First-principles data

Co6GdLaB4 (P6/mmm) by HSE06 (remark: doubtful) -> GdCo3B2–LaCo3B2 mixing energy (P6/mmm endmembers as reference) -38.96 meV per atom